[EAM (force field)] ZrTa2Al4 (I4/mmm, no. 139): shear modulus (Hill average) = 22.51 GPa, Young's modulus (Hill average) = 63.50 GPa, elastic constant C11 = 128.5 GPa, elastic constant C12 = 120.2 GPa, elastic constant C13 = 93.01 GPa, elastic constant C33 = 206.9 GPa
[PET-OMAD-S (machine-learned potential)] α-B, at 7.5 gigapascals: shear modulus (Hill average) = 222.0 GPa, Young's modulus (Hill average) = 496.2 GPa, elastic constant C11 = 491.7 GPa, elastic constant C12 = 72.10 GPa, elastic constant C13 = 55.60 GPa, elastic constant C33 = 602.1 GPa; vs expt.: B (phase not stated) at ambient pressure: Young's modulus 400 GPa (fiber); B (β-rhombohedral (R-105), R-3m) at ambient pressure: shear modulus 203 GPa (sound velocity)
[PET-OMAD-S (machine-learned potential)] ScZr2Si (I-4m2, no. 119): shear modulus (Hill average) = 45.18 GPa, Young's modulus (Hill average) = 117.1 GPa, elastic constant C11 = 137.2 GPa, elastic constant C12 = 98.86 GPa, elastic constant C13 = 61.26 GPa, elastic constant C33 = 146.2 GPa
[EAM (force field)] NiAuAl2 (P3m1, no. 156) (remark: doubtful: it relaxed to a cell whose proportions differ from the given one's by over 8%): shear modulus (Hill average) = 28.73 GPa, Young's modulus (Hill average) = 78.93 GPa, elastic constant C11 = 166.8 GPa, elastic constant C12 = 100.4 GPa, elastic constant C13 = 73.30 GPa, elastic constant C33 = 128.8 GPa
[PET-MAD-S 1.6 (machine-learned potential)] MgCdHg2Te4 (Pm): shear modulus (Hill average) = 12.93 GPa, Young's modulus (Hill average) = 34.90 GPa, Poisson's ratio (Hill average) = 0.349, longitudinal speed of sound in a polycrystal = 2.999 km/s, transverse speed of sound in a polycrystal = 1.442 km/s, elastic Debye temperature = 147.6 K
[PET-OMAD-S (machine-learned potential)] Mg3CdZn4S8 (P3m1, no. 156): shear modulus (Hill average) = 22.87 GPa, Young's modulus (Hill average) = 61.42 GPa, elastic constant C11 = 97.59 GPa, elastic constant C12 = 51.53 GPa, elastic constant C13 = 42.93 GPa, elastic constant C33 = 115.4 GPa
[SevenNet-0 (machine-learned potential)] ScRhZn4 (F-43m): shear modulus (Hill average) = 13.55 GPa, Young's modulus (Hill average) = 38.87 GPa, elastic constant C11 = 111.1 GPa, elastic constant C12 = 92.41 GPa, elastic constant C44 = 17.37 GPa, Poisson's ratio (Hill average) = 0.434
[MACE-MPA-0 (machine-learned potential)] HfTi2VN4 (P3m1, no. 156): shear modulus (Hill average) = 150.0 GPa, Young's modulus (Hill average) = 376.6 GPa, elastic constant C11 = 491.1 GPa, elastic constant C12 = 145.6 GPa, elastic constant C13 = 132.3 GPa, elastic constant C33 = 505.6 GPa
[PET-OMAD-S (machine-learned potential)] MgHfPd2 (Fm-3m, no. 225): shear modulus (Hill average) = 43.12 GPa, Young's modulus (Hill average) = 116.7 GPa, elastic constant C11 = 171.3 GPa, elastic constant C12 = 112.2 GPa, elastic constant C44 = 55.55 GPa, Poisson's ratio (Hill average) = 0.353
[PET-OMAD-S (machine-learned potential)] CaZnPtGe2 (I-4m2, no. 119) (remark: doubtful: the cell is unstable against strain in DFT): shear modulus (Hill average) = 29.45 GPa, Young's modulus (Hill average) = 79.62 GPa, elastic constant C11 = 135.4 GPa, elastic constant C12 = 42.78 GPa, elastic constant C13 = 78.30 GPa, elastic constant C33 = 154.2 GPa
[PBEsol] Y2ScCu2AgO6 (C2, no. 5): shear modulus (Hill average) = 36.99 GPa, Young's modulus (Hill average) = 101.3 GPa, highest zone-centre vibration of the computed cell = 657.9 cm⁻¹, energy of mixing from Y2ScCu3O6 and Y2ScAg3O6 in the C2/m structure = 12.97 meV/atom, Poisson's ratio (Hill average) = 0.369, longitudinal speed of sound in a polycrystal = 5.825 km/s
[PBEsol] YVO4 (P2/c, no. 13) (remark: doubtful: it relaxed to a cell whose proportions differ from the given one's by over 8%): shear modulus (Hill average) = 56.83 GPa, Young's modulus (Hill average) = 151.6 GPa, Poisson's ratio (Hill average) = 0.334, longitudinal speed of sound in a polycrystal = 6.811 km/s, transverse speed of sound in a polycrystal = 3.403 km/s; vs expt.: YVO4 (I41/amd): Young's modulus 133 GPa, Poisson's ratio 0.33 (single crystal, Nd-doped)
[GFN1-xTB (tight binding)] GaAl2PAs2 (Immm, no. 71): shear modulus (Hill average) = 34.01 GPa, Young's modulus (Hill average) = 89.75 GPa, Poisson's ratio (Hill average) = 0.320, longitudinal speed of sound in a polycrystal = 5.143 km/s, transverse speed of sound in a polycrystal = 2.649 km/s, elastic Debye temperature = 340.9 K
[rVV10] CaBa2Br6 (R-3m): shear modulus (Hill average) = 6.29 GPa, Young's modulus (Hill average) = 16.81 GPa, elastic constant C11 = 35.07 GPa, elastic constant C12 = 13.66 GPa, elastic constant C13 = 15.58 GPa
[HSE06+D3(BJ)] Mo2O2Br7Cl (P1, no. 1): shear modulus (Hill average) = 10.07 GPa, Young's modulus (Hill average) = 24.65 GPa, highest zone-centre vibration of the computed cell = 1024 cm⁻¹, energy of mixing from MoOCl4 and MoOBr4 in the I4 structure = 1.749 meV/atom, Poisson's ratio (Hill average) = 0.224
[PBEsol] CuHg2GaSe4 (I-4, no. 82): shear modulus (Hill average) = 20.68 GPa, Young's modulus (Hill average) = 55.66 GPa, elastic constant C11 = 77.56 GPa, elastic constant C12 = 52.58 GPa, elastic constant C13 = 51.80 GPa, elastic constant C33 = 73.58 GPa
[PET-OMat-S (machine-learned potential)] ZnHg3SeTe3 (R3m, no. 160): shear modulus (Hill average) = 14.91 GPa, Young's modulus (Hill average) = 39.37 GPa, elastic constant C11 = 59.97 GPa, elastic constant C12 = 25.97 GPa, elastic constant C13 = 22.37 GPa, elastic constant C33 = 66.74 GPa
[PET-OMat-S (machine-learned potential)] Zn3Se2Te (Pmm2, no. 25): shear modulus (Hill average) = 24.67 GPa, Young's modulus (Hill average) = 63.61 GPa, Poisson's ratio (Hill average) = 0.289, longitudinal speed of sound in a polycrystal = 3.993 km/s, transverse speed of sound in a polycrystal = 2.174 km/s, elastic Debye temperature = 245.2 K
[PET-OMAD-S (machine-learned potential)] TaZnRhAl (F-43m, no. 216): shear modulus (Hill average) = 25.44 GPa, Young's modulus (Hill average) = 72.84 GPa, Poisson's ratio (Hill average) = 0.431
[PET-OMat-S (machine-learned potential)] AlB3Sb3As (Cm): shear modulus (Hill average) = 55.79 GPa, Young's modulus (Hill average) = 136.7 GPa, highest zone-centre vibration of the computed cell = 592.9 cm⁻¹, energy of mixing from AlB3As4 and AlB3Sb4 in the Cm structure = 11.35 meV/atom, Poisson's ratio (Hill average) = 0.225, Vickers hardness (empirical estimate) = 8.424 GPa
[PBEsol] InGaAl2Sb4 (Amm2, no. 38): shear modulus (Hill average) = 26.79 GPa, Young's modulus (Hill average) = 68.21 GPa, Poisson's ratio (Hill average) = 0.273, Vickers hardness (empirical estimate) = 4.045 GPa, longitudinal speed of sound in a polycrystal = 4.155 km/s, transverse speed of sound in a polycrystal = 2.322 km/s
[MACE-MPA-0 (machine-learned potential)] Ca2SeH2 (I4/mmm, no. 139): shear modulus (Hill average) = 33.14 GPa, Young's modulus (Hill average) = 81.90 GPa, elastic constant C11 = 124.0 GPa, elastic constant C12 = 12.81 GPa, elastic constant C13 = 21.19 GPa, elastic constant C33 = 106.9 GPa
[PET-OMAD-S (machine-learned potential)] TaTiSi2C4 (P3m1, no. 156): shear modulus (Hill average) = 80.50 GPa, Young's modulus (Hill average) = 212.0 GPa, elastic constant C11 = 338.0 GPa, elastic constant C12 = 110.5 GPa, elastic constant C13 = 119.4 GPa, elastic constant C33 = 362.0 GPa
[SevenNet-0 (machine-learned potential)] SrN3Cl (P21/m, no. 11): shear modulus (Hill average) = 19.42 GPa, Young's modulus (Hill average) = 48.77 GPa, highest zone-centre vibration of the computed cell = 2204 cm⁻¹, Poisson's ratio (Hill average) = 0.256, longitudinal speed of sound in a polycrystal = 4.404 km/s, transverse speed of sound in a polycrystal = 2.523 km/s